otherwise Cl-terminated Ge(001)-(2×1), reaction Si3H8(g) → Si2H5* + SiH3* (dissociative adsorption) at the two atoms of one dimer (bare Ge and bare Ge), 2.56 nm² slab cell | RPBE//r2SCAN+rVV10 (remark: not checked against measurements; one fragment hasn't reached its own site; other bonds change too) | reaction energy (from the separated reactants to the product) 0.84 eV
the reaction cyclo[CH2CH2CH2CH2CH2CH2]* → cyclo[CH2CH2CH2CH2CH2CH]* + H* on Al-terminated γ-TiAl(110) | r2SCAN+rVV10//rev-vdW-DF2 (remark: not checked against measurements; the slab's lower magnetic state isn't used) | reaction energy (each species adsorbed separately) 0.23 eV
the reaction CH2N* → HCN* + H* on Si-terminated IrSi(011) (axes b < a < c) | r2SCAN+rVV10//rev-vdW-DF2 (remark: not checked against measurements) | reaction energy (each species adsorbed separately) -0.18 eV
a-SiO₂ slab with 4.1 surface OH per nm², reaction O-H* + CoCp2 → O-Co(C5H5)* + CpH (CoCp2 = bis(cyclopentadienyl)cobalt) at a full inhibitor layer of (dimethylamino)trimethylsilane (bound by SiMe3(NMe2) + H* → SiC3H9* + C2H7N; 2.8 per nm²), lateral cell area: 1.45 nm² | optB88-vdW//r2SCAN+rVV10 (remark: not checked against measurements; a spectator ligand has slipped on or left its metal; one patch of a glass that a learned potential made; the slab has a lower form) | reaction energy (from the separated reactants to the adsorbed products) 2.08 eV
4H-SiC(0001) that is otherwise covered with H, reaction H(g) + CH3* → CH2* + H2(g) (abstraction by a radical) at a surface Si atom, H bonded to a neighbouring Si, A = 0.98 nm² per cell | HSE06-D3(BJ)//r2SCAN+rVV10 (remark: not checked against measurements) | reaction energy (from the separated reactants to the separated products) -0.01 eV
the reaction Al(N(CH3)2)(C2H5)* → Al(C2H5)* + N(CH3)2* on Al-terminated Al3Ti(110) | optB88-vdW//rev-vdW-DF2 (remark: this method puts whole depositions too far uphill) | reaction energy (each species adsorbed separately) 0.28 eV
a-Al₂O₃ slab with 7.2 surface OH per nm², reaction [C6H6N]* + Mo(MeCp)(CO)2(NO) → [C6H6N]Mo(MeCp)(CO)(NO)* + CO (Mo(MeCp)(CO)2(NO) = dicarbonyl(methylcyclopentadienyl)(nitrosyl)molybdenum) at a full inhibitor layer of aniline (bound by aniline + OH* → C6H6N* + H2O; 4.5 per nm²), less one molecule per cell,, lateral cell area: 1.11 nm² | optB88-vdW//r2SCAN+rVV10 (remark: not checked against measurements; one patch of a glass that a learned potential made; the slab has a lower form) | reaction energy (from the separated reactants to the adsorbed products) 0.23 eV | reaction energy (from the separated reactants to the separated products) 0.37 eV
bond scission in SiClI* yielding SiCl* + I* on hexagonal MoSi₂(10-11) terminated by Si atoms | RPBE//rev-vdW-DF2 (remark: not checked against measurements; the surface itself rearranges) | reaction energy (each species adsorbed separately) -0.55 eV